In-Ga-O in the amorphous phase (In:Ga at. ratio 2:1), O atom (bonded to 2 In and 1 Ga; 2.77 Å from the defect) at an O vacancy (charge +2; the missing O was bonded to 4 In; nearest metals In at 2.3 Å, In at 2.3 Å, In at 2.5 Å, In at 2.7 Å and Ga at 3.8 Å) by HSE06 on r²SCAN geometries (remark: such values missed their lab check; a learned potential made the glass) -> C_Q(¹⁷O) 5.61 MHz
NO on C6H6/Mo(110) at a precoverage of 1.7 C6H6/nm², lateral cell area: 1.75 nm² by r²SCAN+rVV10//rev-vdW-DF2 (remark: the same calculation in rev-vdW-DF2 missed its lab check on clean surfaces) -> adsorption energy ΔE_ads (exothermic negative) -4.13 eV
MoS2 (2H polytype, P63/mmc) containing 5.8×10²⁰ P atoms per cm³ on 1.56% of its S lattice sites, periodically doped bulk layered solid, neutral dopants, cell held at the pristine r2SCAN+rVV10 size and shape, no spin-orbit interaction by r²SCAN on r²SCAN+rVV10 geometries (remark: not checked against measurements) -> free-hole density normalized to the dopant density (p/N_dop) 1
InGaZnO4 (amorphous, surface OH: 6.9 nm⁻²), band of the Ga-O stretch of O bonded to Ga and Si (one mode per cell) at the reacting site after the step O-SiH3* + H2O → O-SiH2(OH)* + H2 (earlier: SiH3(NiPr2) binds at O-H and loses NiPr2 as HNiPr2), A_cell = 1.2 nm² by GGA-PBEsol (remark: such values missed their lab check in r2SCAN+rVV10; one small patch, and a learned potential made the glass; the product may have lower forms) -> harmonic vibrational frequency 514 cm^-1
Ge dangling bond (backed by three Si) with added Cl near the interface of SiO2 on relaxed Si0.75Ge0.25(001), 0.6 Å from interface 2 on the Si0.75Ge0.25 side by TASK (remark: one site in one model; one charge is only metastable; a lower structure may be missing; the same calculation in HSE06 missed its lab check) -> (+2/0) charge transition level above the VBM of Si0.75Ge0.25 -1.29 eV
YAG (Al5Y3O12) (space group Ia-3d), Re incorporated on the Y sublattice by r²SCAN with HSE06 band edges (remark: such peaks were too low in GaN) -> PL band maximum ħω_max for radiative capture of a CBM electron in charge state +2 2.77 eV
an O vacancy with added F near the interface of monoclinic HfO2(001) on amorphous SiO2, 0.8 Å into the monoclinic HfO2 from interface 2 by HISS (remark: one site in one model; includes a wider rearrangement of the stack; the same calculation in HSE06 missed its lab check) -> height of the 0/-1 charge-state transition level above the valence band maximum of monoclinic HfO2 5.91 eV
amorphous In-Ga-Zn-O (In:Ga:Zn = 2:1:2), O atom (bonded to 2 In and 1 Zn at 1.92 to 2.13 Å), non-defective cell, melt-quench realization 6 by LAK on r²SCAN geometries (remark: such values missed their lab check; a learned potential made the glass) -> C_Q(¹⁷O) 2.56 MHz